DFT-r2SCAN gives Zr9Co2P4 (space group #127) a magnetic moment of 0.00 μB per atom.
DFT-r2SCAN predicts that FeCoP2 (space group #26) has a bulk elastic modulus of 206 GPa.
r2SCAN+rVV10 gives C14H22CoN4O12 (space group #2) a hole effective mass along a direction 12° from [1−10] of 36 m_e.
DFT-r2SCAN gives Nb2Cr3Al (space group #166) a bulk elastic modulus of 214 GPa.
r2SCAN+rVV10 gives Rb2SrThS4 (space group #10) an effective mass of electrons of 0.79 m_e.
DFT-r2SCAN gives MgCuAs2 (space group #69) a Cu-3d N(EF) per eV per Cu atom of 0.21, an As-4s N(EF) per eV per As atom of 0.021 and an As-4p N(EF) per eV per As atom of 0.56.
DFT-r2SCAN predicts that Y2AuZn (space group #6) has a lightness (L*) of 80, an a* coordinate in CIELAB color space of -4, a CIE b* of 12 and a CIELAB chroma of 13.
r2SCAN+rVV10 gives K3Ce3US8 (space group R-3m) a magnetic moment on the cerium atom of 0.99 μ_B and a magnetic moment on the uranium atom of 1.92 μ_B.